Simulation summary

layered perovskite Ca3Ti2O7, (100) slab
functional: r2SCAN
adsorption energy of whole H2 in r2SCAN: -0.11 eV